PBEsol+D3 gives ordered In₀.₃₇₅Ga₀.₆₂₅Se₀.₅S₀.₅ [Pm] (remark: doubtful: it includes the strain energy of another functional's geometry) a formation energy per atom of -0.61 eV/atom.

HSE06 hybrid DFT predicts that CoCu2Al [R3m] (remark: doubtful: it includes the strain energy of another functional's geometry) has a formation energy per atom of -0.03 eV/atom.

GGA-PBEsol gives ordered Ca₂AgIn₀.₅Ga₀.₅ [R3̄m] a formation energy per atom of -0.37 eV/atom.

r2SCAN-L gives AgAuScY [P4mm] (remark: doubtful: it includes the strain energy of another functional's geometry) a formation energy per atom of -0.52 eV/atom.

rVV10 gives a sheet of Hf3Zr2S4Se6 [Cm] (1 layer) a formation energy per atom of -1.36 eV/atom.

r2SCAN meta-GGA predicts that Hf2WTiC4 [R3m] has a formation energy per atom of -0.81 eV/atom.

MS-PBEl predicts that Y₂SiS [I4₁/amd] (remark: doubtful: it includes the strain energy of another functional's geometry) has a formation energy per atom of -1.45 eV/atom.

PET-OMAD-S (machine-learned potential) predicts that PdRu₆Nb₅ [Immm] has a formation energy per atom of -0.23 eV/atom.

HSE06 hybrid DFT predicts that WOBr₂I₂ [C2/m] (remark: doubtful: it includes the strain energy of another functional's geometry) has a formation energy per atom of -0.77 eV/atom.

DFT-LDA gives Fe₅Si₃ [Im3̄m] a formation energy per atom of -0.56 eV/atom. When Fe5Si3 (P63/mcm) is measured, the formation enthalpy is -244.8 kJ/mol, or -0.3171 eV/atom.

GGA-PBEsol gives Rb₂PoBr₆ [Fm3̄m] a formation energy per atom of -1.25 eV/atom.

TM predicts that Hg₅CdS₃Se₃ [Cm] (remark: doubtful: it includes the strain energy of another functional's geometry) has a formation energy per atom of -0.18 eV/atom.

GGA-PBEsol predicts that AgSr₈ [I4/mmm] has a formation energy per atom of 0.02 eV/atom.

HSE06 hybrid DFT gives Mo₂WNb [F4̄3m] (remark: doubtful: it includes the strain energy of another functional's geometry) a formation energy per atom of -0.07 eV/atom.

SevenNet-l3i5 (machine-learned potential) predicts that IrCaO₃ [Pnma] has a formation energy per atom of -1.64 eV/atom.

mBEEF gives PtAl3 [Pnma] (remark: doubtful: it includes the strain energy of another functional's geometry) a formation energy per atom of -0.79 eV/atom.